Computed values

a layer of atomic N on the stepped Ir(211) surface, 5.5 N atoms/nm²
functional: r2SCAN+rVV10 on rescaled rev-vdW-DF2 geometries
remark: the same calculation in rev-vdW-DF2 missed its lab check on pure metals; metastable, as a structure with two adatoms bonded lies lower
⟨E_ads⟩ per N, reference NH₃(g) − 3/2 H₂(g), negative if exothermic: 0.72 eV

atomic N adlayer on the Sc-terminated ScSi(010) surface, axes c < a < b, 10.3 N atoms/nm²
functional: RPBE on rescaled rev-vdW-DF2 geometries
remark: the same calculation in rev-vdW-DF2 missed its lab check on pure metals
⟨E_ads⟩ per N, reference NH₃(g) − 3/2 H₂(g), negative if exothermic: -0.01 eV